Simulation summary

At the rev-vdW-DF2 level, Ta in place of one Si atom in the top plane of the Si/Ti-terminated C54-TiSi2(131) surface (axes a < b < c) shows a Δz of Ta from the topmost clean-surface atoms (positive outward) of -0.10 Å, a Ta displacement from the ideal lattice site of 0.13 Å, a r(Ta–nearest Ti) of 2.59 Å, a r(Ta–nearest Si) of 2.62 Å, a net charge on tantalum (Bader partitioning) of 0.10 e and a max. host atom displacement of 0.14 Å.